Calculated properties

TASK predicts that interstitial O near the interface of amorphous SiO2 on amorphous InGaZnO4 (2.9 Å into the amorphous InGaZnO4 from interface 2, bonded to 2 O + 1 Zn at charge +2, bonded to 1 In + 1 Si + 2 Zn at charge -2) (remark: one site in one model; one charge is only metastable; the glass itself may hold the carrier; its depth differs with its charge; the same calculation in HSE06 missed its lab check) has a defect level (+2/+1) above E_V of a-InGaZnO4 of -0.53 eV. DFT (r2SCAN) predicts that Fe on Ga's site with added H near the interface of amorphous Al2O3 on amorphous InGaZnO4 (2.3 Å into the amorphous InGaZnO4 from interface 1) (remark: one site in one model; the glass itself may hold the carrier; the same calculation in HSE06 missed its lab check) has a defect level (+2/+1) above E_V of a-InGaZnO4 of 0.66 eV.